DFT results

r2SCAN meta-GGA run on TaMo (P4/nmm), (100) surface, 4.8 Å film finished: work function = 3.78 eV
r²SCAN+D3(BJ) run on niobium sulfide NbS2 (No. 8) finished: average volume per atom = 19.4 Å^3/atom
DFT (PBEsol) run on Ta3TiC3Si (Cm), neutral C vacancy (next to 3 Ta and 2 Ti), 24-atom cell finished: density of states N(E) averaged over approximately EF ± 0.4 eV = 0.384 states/eV per atom
PET-OMat-S (machine-learned potential) run on cobalt bismuth oxide Co2BiO6 (No. 162) finished: average volume per atom = 10.9 Å^3/atom
DFT (PBEsol) run on Sr-Mg-La compound Sr4Mg5La (No. 123) finished: ΔEf = -0.06 eV atom⁻¹
WC run on orthorhombic Cd2SnO4 finished: calculated largest energy gap near the Fermi level = 0.523 eV, calculated E_LUMO − E_HOMO = 0.523 eV
DFT (PBEsol) run on hafnium zinc indium nitride Hf4ZnInN2 (No. 187), Hf_Zn× center, pure-element reservoirs, 32-atom supercell finished: energy of formation = 1.06 eV
r2SCAN meta-GGA run on Ti-Cu-Bi compound Ti4CuBi2 (No. 140) finished: lattice parameter a = 10.64 Å, unit-cell edge length c = 4.821 Å, volumetric mass density = 8.186 g/cm^3, average distance from each atom to its closest neighbor = 2.665 Å, shortest nearest-neighbor distance = 2.410 Å
WC run on Mg-Ga compound Mg2Ga (No. 194) finished: density of states N(E) averaged over approximately EF ± 0.4 eV = 0.404 states/eV per atom
r2SCAN meta-GGA run on IrSbAs (001) surface (No. 14), 14.7 Å thick film finished: work function = 4.71 eV
r²SCAN+D3(BJ) run on Pt5S4Se5Te (P3m1), neutral Pt vacancy (site 4 of 5), 45-atom cell, from the pure elements finished: energy of formation = 3.53 eV
DFT-LDA run on Bi2Sb2Ga2Te9, sheet finished: ionisation energy = 5.27 eV